1. stannous oxide (F-43m): SevenNet-l3i5 (machine-learned potential) (remark: doubtful: it includes the strain energy of another functional's geometry) E − E(Cmc21) 353.7 meV per atom